[one-shot HSE06 on r2SCAN+rVV10 orbitals and geometries] freestanding Hf0.5Zr0.5O2 membrane with (001) faces and 6 cation layers, derived from the polar oIII polymorph (Pca2_1), polar axis [001], Hf planes alternating with Zr planes, adsorbed F⁻ (positive face) and H⁺ (negative face), each at a coverage of 1 per 26 Å² (remark: not checked against measurements): surface energy γ (mean of both faces, relative to the crystal and free HF at 0 K) = 1.12 J/m², formation energy relative to monoclinic P21/c bulk and gas-phase HF at 0 K = 374.6 meV per cation, energy of the parent bulk crystal relative to the bulk monoclinic (P21/c) phase = 66.7 meV per cation